DFT results

Task: estimate the r2SCAN result for a (01-12)-oriented rhombohedral PbMgF$_{6}$ surface [R-3].
Answer: adsorption energy of CO calculated with this run's functional -0.514 eV